DFT results

Calculations on FeRuO4 (iron ruthenium oxide) [I4_1md] (at 600 K) with r2SCAN+U yield a third-order force as a percentage of the second-order force for classical thermal displacements of 21, a four-phonon percentage of the total scattering rate of heat-carrying phonons of 8 and a wave-like tunneling share of κ_L in percent of 10.
With r2SCAN+rVV10, we obtain for gallium(III) telluride (Ga2Te3) [Cc] (at 300 K) a third-order force as a percentage of the second-order force for classical thermal displacements of 18, a four-phonon percentage of the total scattering rate of heat-carrying phonons of 12 and a wave-like tunneling share of κ_L in percent of 2.
With r2SCAN+U, we obtain for CoIn2GeO6 [R3] (at 300 K) a third-order force as a percentage of the second-order force for classical thermal displacements of 14, a four-phonon percentage of the total scattering rate of heat-carrying phonons of 4 and a wave-like tunneling share of κ_L in percent of 3.
Calculations on double perovskite Sr2ZnUO6 (at 300 K) with DFT (r2SCAN) yield a third-order force as a percentage of the second-order force for classical thermal displacements of 14, a four-phonon percentage of the total scattering rate of heat-carrying phonons of 9 and a wave-like tunneling share of κ_L in percent of 21.
With DFT (r2SCAN), we obtain for Rh2Al5 [P63/mmc] (at 600 K) a third-order force as a percentage of the second-order force for classical thermal displacements of 21, a four-phonon percentage of the total scattering rate of heat-carrying phonons of 8 and a wave-like tunneling share of κ_L in percent of 15.
With DFT (r2SCAN), we obtain for BaCaCoN2 (barium calcium cobalt nitride) [C2/m] (at 300 K) a third-order force as a percentage of the second-order force for classical thermal displacements of 24, a four-phonon percentage of the total scattering rate of heat-carrying phonons of 5 and a wave-like tunneling share of κ_L in percent of 3.
With DFT (r2SCAN), we obtain for BGGS (BaGa2GeS6) [P1] (at 600 K) a third-order force as a percentage of the second-order force for classical thermal displacements of 24, a four-phonon percentage of the total scattering rate of heat-carrying phonons of 25 and a wave-like tunneling share of κ_L in percent of 36.
Calculations on ScRhTe (scandium rhodium telluride) [F-43m] (at 300 K) with DFT (r2SCAN) yield a third-order force as a percentage of the second-order force for classical thermal displacements of 16, a four-phonon percentage of the total scattering rate of heat-carrying phonons of 5 and a wave-like tunneling share of κ_L in percent of 0.00.
Calculations on Cu2CdSiTeSe3 [Cm] (at 300 K) with DFT (r2SCAN) yield a third-order force as a percentage of the second-order force for classical thermal displacements of 21, a four-phonon percentage of the total scattering rate of heat-carrying phonons of 15 and a wave-like tunneling share of κ_L in percent of 3.
Calculations on Co2FeGeO6 [R3] (at 300 K) with r2SCAN+U yield a third-order force as a percentage of the second-order force for classical thermal displacements of 14, a four-phonon percentage of the total scattering rate of heat-carrying phonons of 3 and a wave-like tunneling share of κ_L in percent of 2.
With r2SCAN+U, we obtain for MnGa4O8 [C2/m] (at 300 K) a third-order force as a percentage of the second-order force for classical thermal displacements of 14, a four-phonon percentage of the total scattering rate of heat-carrying phonons of 5 and a wave-like tunneling share of κ_L in percent of 2.
Calculations on CrRh3 intermetallic [Pm-3m] (at 300 K) with DFT (r2SCAN) yield a third-order force as a percentage of the second-order force for classical thermal displacements of 14, a four-phonon percentage of the total scattering rate of heat-carrying phonons of 18 and a wave-like tunneling share of κ_L in percent of 1.
Calculations on NiV(BO3)2 [P-1] (at 300 K) with r2SCAN+U yield a third-order force as a percentage of the second-order force for classical thermal displacements of 13, a four-phonon percentage of the total scattering rate of heat-carrying phonons of 4 and a wave-like tunneling share of κ_L in percent of 2.
Calculations on L12 trinickel silicide (at 300 K) with DFT (r2SCAN) yield a third-order force as a percentage of the second-order force for classical thermal displacements of 15, a four-phonon percentage of the total scattering rate of heat-carrying phonons of 6 and a wave-like tunneling share of κ_L in percent of 3.
Calculations on Tl2SiS3 [P-1] (at 300 K) with r2SCAN+rVV10 yield a third-order force as a percentage of the second-order force for classical thermal displacements of 19, a four-phonon percentage of the total scattering rate of heat-carrying phonons of 20 and a wave-like tunneling share of κ_L in percent of 26.
With r2SCAN+U, we obtain for NiTa2Te2O10 [P-1] (at 600 K) a third-order force as a percentage of the second-order force for classical thermal displacements of 20, a four-phonon percentage of the total scattering rate of heat-carrying phonons of 11 and a wave-like tunneling share of κ_L in percent of 23.